formula  space group  method  result
tetragonal BiGdO2Y  I4mm  HSE06  computed band-gap energy 0.00 eV
rhombohedral Ag3Pt3Te8  R-3m  r2SCAN+rVV10  density of states at the Fermi level with spin-orbit coupling 0.59 per eV per atom
O7Tm2V2 pyrochlore  -  r2SCAN+U shifted to the HSE06 gap  direct contribution to the absorption coefficient at 589 nm 0.00 per μm; photovoltaic efficiency limit of a 0.5 μm film from direct optical transitions 6.5 %
cubic Cl6Cs2HgSi  Fm-3m  r2SCAN+rVV10 shifted to the HSE06 gap  n_∞ 1.89; ion-clamped dielectric constant 3.57; n(589 nm) 1.99; Abbe number (ν_d) 9.1; direct absorption onset at α = 1 μm⁻¹ 3.22 eV; computed optical absorption onset relative to E_g 0.52 eV
tetragonal FeGa2Se4  P-42m  HSE06  computed band-gap energy 2.09 eV
TlTaSe3  Pnma  r2SCAN+rVV10  V/N 25.7 Å3/atom
rhombohedral O3SnZn  R-3c  r2SCAN  formation energy relative to the convex hull 50 meV/atom; crystal binding energy relative to isolated atoms 4.38 eV per atom; ρ 6.76 g/cm3; spin-orbit-corrected formation energy per atom -1.721 eV per atom
trigonal CsF6LiRu  P312  r2SCAN shifted to the HSE06 gap  n_∞ 1.51; ion-clamped dielectric constant 2.29; n(589 nm) 1.53; long-wavelength birefringence 0.007; Δn at 589 nm 0.009; direct absorption onset at α = 1 μm⁻¹ 2.58 eV
orthorhombic Pt3SbSn2  Cmcm  r2SCAN  stiffness matrix element C44 51.3 GPa; stiffness matrix element C55 51.6 GPa; stiffness matrix element C66 30.2 GPa
La2CoIr3Si4  P-4m2  r2SCAN  formation energy per atom -0.96 eV per atom
tetragonal AgPdScY  P4mm  r2SCAN  wavelength of the reflectance dip 410 nm; minimum reflectance of the dip 25 %
TlAl(SO4)2  P-3m1  r2SCAN  electric field gradient V_zz at S -3.82 ×10²¹ V/m²; S quadrupolar asymmetry parameter η_Q 0.00; magnitude of C_Q(S) 6.41 MHz; highest zero-field quadrupole resonance frequency of the S nuclei 3.20 MHz